Calculated properties

r²SCAN run on amorphous InGaZnO_x (In/Ga/Zn molar ratio 1/3/6), Ga atom (bonded to 4 O; 2.78 Å from the defect) at an O vacancy (charge +2; the missing O was bonded to 1 Ga and 2 Zn; nearest metals Zn at 1.8 Å, Ga at 2.4 Å, Zn at 2.5 Å, Zn at 2.7 Å and Ga at 2.8 Å) (remark: such values missed their lab check; a learned potential made the glass; includes a lasting rearrangement of the glass) finished: ⁷¹Ga QCC (C_Q) = 11.8 MHz, asymmetry parameter of the nuclear quadrupole interaction = 0.24
LAK on r²SCAN geometries run on amorphous InGaZnO_x (In/Ga/Zn molar ratio 1/3/2), Ga atom (neighbours O at 1.82, 1.86 and 1.93 Å; H at 1.55 Å; nearest metal Ga at 3.20 Å; 1.55 Å from the defect) at an O vacancy with one H 3.9 Å away (charge -1; as H on metal; the missing O was bonded to 2 Ga and 1 Zn; the metals nearest to the vacant site are Zn at 1.2 Å, Ga at 1.8 Å, Ga at 2.2 Å, Zn at 3.1 Å and Zn at 3.6 Å) (remark: such values missed their lab check; a learned potential made the glass; metals trap two of the electrons, and in HSE06 such forms are almost never as stable as charge +1; includes a lasting rearrangement of the glass; the sign means little, as η is near 1) finished: ⁷¹Ga QCC (C_Q) = -28.5 MHz, asymmetry parameter of the nuclear quadrupole interaction = 0.90
r²SCAN run on InGaZnO4 in the amorphous phase, Ga atom (bonded to 4 O; 3.90 Å from the defect) at an O vacancy with one H 2.7 Å away (charge -1; as H on metal; the missing O was bonded to 1 In and 2 Zn; the metals nearest to the vacant site are Zn at 1.2 Å, Zn at 1.8 Å, In at 2.3 Å, Ga at 2.9 Å and Ga at 2.9 Å) (remark: such values missed their lab check; a learned potential made the glass; metals trap two of the electrons, and in HSE06 such forms are almost never as stable as charge +1) finished: ⁷¹Ga QCC (C_Q) = 11.5 MHz, asymmetry parameter of the nuclear quadrupole interaction = 0.29
r²SCAN with semicore states run on amorphous InGaZnO_x (In/Ga/Zn molar ratio 2/1/2), Ga atom (bonded to 4 O at 1.82 to 1.86 Å), defect-free, quenched sample 7 (remark: such values missed their lab check; a learned potential made the glass) finished: ⁷¹Ga QCC (C_Q) = -10.7 MHz
r²SCAN run on amorphous In-Ga-Zn oxide (In:Ga:Zn = 1:4:1), Ga atom (bonded to 4 O; 3.74 Å from the defect) at an O vacancy (charge 0; the missing O was bonded to 2 Ga and 1 Zn; nearest metals Ga at 1.5 Å, Ga at 1.6 Å, Zn at 2.2 Å, Zn at 3.6 Å and Zn at 3.6 Å) (remark: such values missed their lab check; a learned potential made the glass) finished: ⁷¹Ga QCC (C_Q) = 21.4 MHz, asymmetry parameter of the nuclear quadrupole interaction = 0.22
LAK on r²SCAN geometries run on amorphous In-Ga oxide (In:Ga = 1:5), Ga atom (neighbours O at 1.79, 1.80, 1.85 and 1.95 Å; nearest metal Ga at 2.73 Å; 2.97 Å from the defect) at interstitial H (charge +1; as a hydroxyl; nearest metals Ga at 2.4 Å, In at 2.6 Å, Ga at 2.7 Å, Ga at 2.9 Å and Ga at 3.0 Å) (remark: such values missed their lab check; a learned potential made the glass) finished: ⁷¹Ga QCC (C_Q) = 25.3 MHz, asymmetry parameter of the nuclear quadrupole interaction = 0.57
LAK on r²SCAN geometries run on amorphous In-Ga oxide (In:Ga = 1:2), Ga atom (bonded to 4 O; 3.10 Å from the defect) at interstitial H (charge -1; as a hydroxyl; nearest metals Ga at 2.4 Å, Ga at 2.6 Å, In at 2.6 Å, Ga at 2.7 Å and In at 3.0 Å) (remark: such values missed their lab check; a learned potential made the glass; metals trap two of the electrons, and in HSE06 such forms are almost never as stable as charge +1) finished: ⁷¹Ga QCC (C_Q) = 15.5 MHz
r²SCAN run on amorphous In-Ga oxide (In:Ga = 2:1), Ga atom (bonded to 4 O; 3.63 Å from the defect) at an O vacancy (charge 0; the missing O was bonded to 2 In and 2 Ga; nearest metals In at 1.7 Å, Ga at 1.7 Å, In at 2.1 Å, Ga at 2.9 Å and Ga at 3.6 Å) (remark: such values missed their lab check; a learned potential made the glass; includes a lasting rearrangement of the glass) finished: ⁷¹Ga QCC (C_Q) = 15.8 MHz, asymmetry parameter of the nuclear quadrupole interaction = 0.86
HSE06 on r²SCAN geometries run on gallium zinc oxide (amorphous, 2 Ga per 1 Zn), Ga atom (bonded to 4 O; 3.30 Å from the defect) at interstitial H (charge +1; as a hydroxyl; nearest metals Zn at 2.3 Å, Ga at 2.4 Å, Zn at 2.8 Å, Ga at 3.0 Å and Ga at 3.1 Å) (remark: such values missed their lab check; a learned potential made the glass; the sign means little, as η is near 1) finished: ⁷¹Ga QCC (C_Q) = 10.3 MHz
HSE06 on r²SCAN geometries run on Ga2O3 in the amorphous phase, Ga atom (bonded to 5 O; 3.61 Å from the defect) at an O vacancy holding one H (charge -1; as H on metal; the missing O was bonded to 3 Ga; nearest metals Ga at 1.7 Å, Ga at 1.9 Å, Ga at 2.1 Å, Ga at 3.1 Å and Ga at 3.3 Å) (remark: such values missed their lab check; a learned potential made the glass; metals trap two of the electrons; includes a lasting rearrangement of the glass) finished: ⁷¹Ga QCC (C_Q) = -14.9 MHz
LAK on r²SCAN geometries run on gallium zinc oxide (amorphous, 1 Ga per 5 Zn), Ga atom (with a share of the trapped electrons; neighbours O at 1.83, 1.94 and 1.94 Å; nearest metal Ga at 2.41 Å; 3.44 Å from the defect) at interstitial H (charge -1; as a hydroxyl; nearest metals Ga at 2.3 Å, Zn at 2.6 Å, Zn at 2.7 Å, Ga at 2.7 Å and Ga at 3.4 Å) (remark: such values missed their lab check; a learned potential made the glass; metals trap two of the electrons, and in HSE06 such forms are almost never as stable as charge +1) finished: ⁷¹Ga QCC (C_Q) = 28.8 MHz, asymmetry parameter of the nuclear quadrupole interaction = 0.56
LAK on r²SCAN geometries run on gallium zinc oxide (amorphous, 5 Ga per 1 Zn), Ga atom (bonded to 4 O at 1.81 to 1.86 Å) (the lower in coupling of 2 such), defect-free, quenched sample 5 (remark: such values missed their lab check; a learned potential made the glass) finished: ⁷¹Ga QCC (C_Q) = -10.8 MHz